Task: estimate the DFT (PBE) result for ordered NiSi$_{0.25}$Ge$_{0.75}$ [Pm] (+2% [010] uniaxial strain, lateral dimensions fixed).
Answer: calculated energy band gap 0.0 eV